DFT results

second transition state in the aqueous oxidation of the Si-Sb bond of SiH2(OH)-SbH2 (a cluster model of antimony-doped silicon) by HO2⁻, 3 further explicit waters, etchant at 1 mol/L, multistep oxidation; at this point: Sb-O forms, Si-Sb breaks and O-O breaks by ωB97M-V/SMD//B3LYP-D4 -> bond order (Wiberg) of the Si–Sb linkage to the departing fragment 0.48, IAO net charge q(Si) of the central atom 1.14 e, IAO charge on the leaving Sb -0.16 e